At the r2SCAN+D3(BJ) level, a 2D sheet of LiH2N (space group C2/c) (2 layers thick) shows an ionization potential of 4.56 eV.
At the HSE03 level, a 2D sheet of YTeBr (space group Pmmn) (1-layer-thick film) shows an ionization potential of 5.86 eV.
At the r²SCAN level, the (100) surface of Cs2PtH4 (space group P4_2/mnm) (6.1 Å thin film) shows an ionization potential of 4.26 eV.
At the HSE level, the (100) surface of Lu2TlF7 (space group Cmmm) (10.3 Å film) shows an ionization potential of 8.53 eV.
According to GGA-PBEsol, the (11-20) surface of Ba2BiI (space group R-3m) (12.6 Å thin film) has an ionization potential of 3.28 eV.
At the GGA-PBEsol level, the (110) surface of PbCO2Cl (space group C2/m) (8.3 Å thin film) shows an ionization potential of 6.56 eV.
At the r2SCAN+D3(BJ) level, a 2D sheet of 6H-PbI2 (space group P3m1) (2 layers thick) shows an ionization potential of 6.59 eV.
According to r²SCAN, the (10-10) surface of Mg3N2 (space group P6_3/mmc) (12.0 Å thin film) has an ionization potential of 3.41 eV.
At the r²SCAN level, the (001) surface of NaInSi2O6 (space group C2/c) (7.7 Å thin film) shows an ionization potential of 5.91 eV.
At the HSE level, the (11-20) surface of Ba2AuO2Br (space group R-3m) (8.6 Å thin film) shows an ionization potential of 4.37 eV.
According to r2SCAN+D3(BJ)-ATM, a 2D sheet of Hf2SnS6 has an ionization potential of 6.96 eV.
At the HSE level, the (001) surface of ThCrS3 (space group Pnma) (8.8 Å thin film) (remark: not the ground state) shows an ionization potential of 4.54 eV.
At the GGA-PBEsol level, the (100) surface of KCO2H (space group Cmcm) (8.8 Å thin film) shows an ionization potential of 6.73 eV.
At the HSEsol level, the (010) surface of PbCdOCl2 (space group P2_1/c) (12.0 Å thin film) shows an ionization potential of 7.88 eV.
According to HSE, the (11-20) surface of Sc2AsSb (space group R-3m) (3.9 Å thin film) has an ionization potential of 5.02 eV.
According to HISS, the (001) surface of Mg2SiO4 (space group Fddd) (10.8 Å film) has an ionization potential of 8.63 eV.
At the HSE06+D3 level, a 2D sheet of MnS6F2 (space group C2/m) (2 layers thick) (remark: not the ground state) shows an ionization potential of 6.32 eV.
According to r²SCAN, the (001) surface of NiTa2O6 (space group P42/mnm) (9.0 Å film) has an ionization potential of 7.07 eV.
At the r²SCAN level, the (010) surface of CuCd2GaS4 (space group Cm) (3.9 Å film) shows an ionization potential of 5.40 eV.
At the GGA-PBEsol level, the (10-10) surface of CaPb2Te3 (space group P-3m1) (11.8 Å thin film) shows an ionization potential of 4.85 eV.
According to HSE, the (10-10) surface of CdHgS2 (space group R-3m) (5.9 Å thin film) has an ionization potential of 4.92 eV.
According to GGA-PBEsol, the (11-20) surface of YInSnBr6 (space group P312) (14.8 Å thin film) has an ionization potential of 6.03 eV.
At the SCAN+rVV10 level, a 2D sheet of rhombohedral InSe (1-layer-thick film) shows an ionization potential of 6.17 eV.
According to rVV10, a sheet of MgBrAt (space group C2/m) (1 layer) has an ionization potential of 5.85 eV.